Task: estimate the r2SCAN result for La2Mn2Si2C in C2/m.
Answer: energy of formation -0.56 eV per atom

Q: What does r2SCAN give for Mg3ZnO4 in P2/c?
A: The volume is 9.4 Å³ per atom.

Q: What does r2SCAN give for ReMnB in P6222?
A: The calculated band gap is 0.00 eV.

Q: What does r2SCAN+rVV10 give for KBeP in P4/nmm?
A: The net moment is 0.00 μB per atom.